Calculated properties

## NaAgCdGeO4 (I-4), on the lattice of NaAgCdPbO4
DFT (r2SCAN) results
frequency of the lowest Γ-point optical mode (negative values denote imaginary frequencies): 37.64 cm^-1

## Ti4Fe (No. 87), -0.8% biaxial strain in the (001) plane
DFT-PBEsol results
frequency of the lowest Γ-point optical mode (negative values denote imaginary frequencies): 94.05 cm^-1

## SrZrPd2 (P4/mmm)
SevenNet-l3i5 (machine-learned potential) results
frequency of the lowest Γ-point optical mode (negative values denote imaginary frequencies): 39.38 cm^-1

## Cd2SnGeP4 (I-4), +1.2% biaxial strain in the (100) plane
MACE-MPA-0+D3(BJ) (machine-learned potential) results
frequency of the lowest Γ-point optical mode (negative values denote imaginary frequencies): 50.56 cm^-1

## Ir2B3 (No. 194)
PET-OMat-S (machine-learned potential) results
frequency of the lowest Γ-point optical mode (negative values denote imaginary frequencies): 69.13 cm^-1

## 1T-ZrTe2 (P-3m1), +1% uniaxial strain along [11-20]
r²SCAN+D3(BJ) results
frequency of the lowest Γ-point optical mode (negative values denote imaginary frequencies): 104.2 cm^-1

## V4CN3 (No. 25)
DFT-PBEsol results
frequency of the lowest Γ-point optical mode (negative values denote imaginary frequencies): 274.7 cm^-1
electron-phonon coupling constant λ: 0.286
electron mean free path at 300 K: 5.359 nm

## Ca3SbIBr2 (No. 123)
SevenNet-0 (machine-learned potential) results
frequency of the lowest Γ-point optical mode (negative values denote imaginary frequencies): 14.06 cm^-1

## K2CdGeSe4 (No. 82)
DFT-PBEsol results
frequency of the lowest Γ-point optical mode (negative values denote imaginary frequencies): 34.36 cm^-1
average electronic part of the relative permittivity: 5.577
directionally averaged long-wavelength refractive index: 2.362
birefringence Δn (ne − no): -0.112

## Ti10PbSi (C2/m)
SevenNet-0 (machine-learned potential) results
remark: doubtful: it relaxed to a cell whose proportions differ from the given one's by over 8%
frequency of the lowest Γ-point optical mode (negative values denote imaginary frequencies): 70.21 cm^-1

## ordered Hg0.6Zn0.4Te (No. 119)
DFT (r2SCAN) results
frequency of the lowest Γ-point optical mode (negative values denote imaginary frequencies): 16.55 cm^-1

## ordered ZnGa0.5Al1.5O4 (No. 166)
DFT-PBEsol results
frequency of the lowest Γ-point optical mode (negative values denote imaginary frequencies): 177.7 cm^-1
average electronic part of the relative permittivity: 3.666
mean phonon thermal conductivity κph at a temperature of 300 K: 24.93 W/(m·K)
lattice thermal conductivity perpendicular to the c axis at 300 K: 24.42 W/(m·K)
κL,c(300 K): 25.96 W/(m·K)
directionally averaged lattice thermal conductivity at 300 K without isotope scattering: 25.51 W/(m·K)

## NbOCl2Br (No. 12), at 8 GPa
r²SCAN+D3(BJ) results
frequency of the lowest Γ-point optical mode (negative values denote imaginary frequencies): 22.23 cm^-1

## SrMoF6 (P312), -0.8% biaxial strain in the (11-20) plane
PET-OMat-S (machine-learned potential) results
frequency of the lowest Γ-point optical mode (negative values denote imaginary frequencies): 58.74 cm^-1

## VCoSi (No. 216)
DFT (r2SCAN) results
frequency of the lowest Γ-point optical mode (negative values denote imaginary frequencies): 310.5 cm^-1
mean phonon thermal conductivity κph at a temperature of 300 K: 61.31 W/(m·K)
directionally averaged lattice thermal conductivity at 300 K without isotope scattering: 62.24 W/(m·K)

## Ru2CuPtO8 (Immm)
DFT-PBEsol results
frequency of the lowest Γ-point optical mode (negative values denote imaginary frequencies): 63.98 cm^-1

## ordered Ge0.25Si0.75 (No. 122), -1.5% uniaxial strain along [100]
DFT (r2SCAN) results
frequency of the lowest Γ-point optical mode (negative values denote imaginary frequencies): 122.2 cm^-1

## CdZn2S3 (No. 156), at 1.5 GPa
PET-OMat-S (machine-learned potential) results
frequency of the lowest Γ-point optical mode (negative values denote imaginary frequencies): 46.72 cm^-1

## GaSb4As5 (Cm)
DFT-PBEsol results
frequency of the lowest Γ-point optical mode (negative values denote imaginary frequencies): 21.82 cm^-1

## LaAu2Sn2 (I4/mmm)
DFT-PBEsol results
frequency of the lowest Γ-point optical mode (negative values denote imaginary frequencies): -42.20 cm^-1

## Bi2O2Te (bismuth oxytelluride) (No. 139), +3% uniaxial strain along [001], other dimensions held
DFT-PBEsol results
frequency of the lowest Γ-point optical mode (negative values denote imaginary frequencies): 42.31 cm^-1

## LaCuZnGa2 (I-4m2)
hybrid DFT (HSE06) results
frequency of the lowest Γ-point optical mode (negative values denote imaginary frequencies): 61.87 cm^-1

## SrCa2SSe2 (No. 71), -2.4% biaxial strain in the (001) plane
PET-MAD-S 1.6 (machine-learned potential) results
frequency of the lowest Γ-point optical mode (negative values denote imaginary frequencies): 111.9 cm^-1

## Co2FePb (No. 225)
hybrid DFT (HSE06) results
frequency of the lowest Γ-point optical mode (negative values denote imaginary frequencies): 125.5 cm^-1

## NbSbP2O10 (No. 99), +0.8% biaxial strain in the (001) plane
DFT (r2SCAN) results
frequency of the lowest Γ-point optical mode (negative values denote imaginary frequencies): -62.47 cm^-1
average electronic part of the relative permittivity: 3.722
directionally averaged long-wavelength refractive index: 1.929
birefringence Δn (ne − no): 0.013

## ordered KBr0.5I0.5 (No. 166)
PET-OMAD-S (machine-learned potential) results
frequency of the lowest Γ-point optical mode (negative values denote imaginary frequencies): 56.70 cm^-1

## TaZr2MoP4 (No. 25)
PET-OMat-S (machine-learned potential) results
frequency of the lowest Γ-point optical mode (negative values denote imaginary frequencies): 70.70 cm^-1

## BaMg2AgAl (I4mm)
PET-OMat-S (machine-learned potential) results
frequency of the lowest Γ-point optical mode (negative values denote imaginary frequencies): 72.36 cm^-1

## YZrCu2 (Amm2)
DFT-PBEsol results
frequency of the lowest Γ-point optical mode (negative values denote imaginary frequencies): 117.1 cm^-1

## CdGaAlSSe3 (No. 1), -2% biaxial strain in the (001) plane
hybrid DFT (HSE06) results
frequency of the lowest Γ-point optical mode (negative values denote imaginary frequencies): 66.80 cm^-1

## Sc2HfO2 (No. 71), on the lattice of Sc2HfN2
DFT-PBEsol results
frequency of the lowest Γ-point optical mode (negative values denote imaginary frequencies): 136.7 cm^-1

## ordered Hg0.2Zn0.8S0.2Te0.8 (No. 82)
DFT-PBEsol results
frequency of the lowest Γ-point optical mode (negative values denote imaginary frequencies): 44.36 cm^-1